Formula; System; Theory; Remark; Migration barrier for the domain-wall step through the defect, easier direction [eV]; Activation energy for the domain wall to step through the defect (harder direction) [eV]; Overall energy barrier for the domain wall to pass the defect, easier direction [eV]; Overall barrier to wall passage through the defect, higher-barrier direction [eV]
Ca_Al substitutional defect at the 180° DW on (10-10) in wz-AlN; IDB* zigzag inversion boundary, net charge -1 on the defect, defect density on the wall 1 per 185 Å², wall moving as a whole flat front; r2SCAN+rVV10; "not checked against measurements; uncorrected for its images' field, which can attract the wall"; 5.863; 6.192; 6.180; 6.192